Simulation summary

When AlAsGaSb [I212121, No. 24] is calculated with PBEsol+D3(BJ) (remark: doubtful: it includes the strain energy of another functional's geometry), the energy relative to the composition-weighted average of GaAlAs2 and GaAlSb2 in their P-4m2 forms is 12.70 meV per atom.